Simulation summary

## GaN2Y [R-3m]
optB86b-vdW results
me*: 0.42 m_e

## Al2InO6Sc [I-42m]
HSE06 hybrid DFT results
computed Eg^dir: 3.180 eV

## LiAuTe [Fddd]
DFT (PBE) results
heat of formation: -0.52 eV/atom

## GeMg4O8Zr [C2/m]
SevenNet-l3i5 (machine-learned potential) results
remark: without LO-TO splitting
highest phonon wavenumber at q = 0 (without LO–TO splitting): 681 cm-1

## LiO4Ti3 [Cmmm], at 20 gigapascals
r2SCAN meta-GGA results
length of lattice vector a: 5.835 Å
unit-cell parameter b: 8.035 Å
c-axis lattice parameter: 2.861 Å
mass density: 5.313 g/cm^3
mean NN distance: 1.976 Å
min. O–1NN distance: 1.903 Å

## ScInN2 [Imma]
DFT (PBEsol) results
mass density: 6.563 g/cm^3
mean NN distance: 2.253 Å
length of lattice vector a: 6.487 Å
unit-cell parameter b: 9.102 Å
c-axis lattice parameter: 6.438 Å

## WZ InP
GFN1-xTB (tight binding) results
bulk modulus: 68 GPa
lab value: InP (zincblende, F-43m): bulk modulus 72.3 GPa (300 K, derived from measured elastic stiffnesses)

## GeHfO6Zn2 [R3]
HSE06@PBE results
computed E_gap: 4.98 eV